Simulation summary

When SiBr$_3$CH$_3$(ads) on W(110) is calculated with rev-vdW-DF2, the shortest bond from adsorbate Br to surface W is 2.82 Å, the C-H bond length within the adsorbate is 1.10 Å, the C-Si bond length within the adsorbate is 1.86 Å and the Si-Br bond length within the adsorbate is 2.28 Å.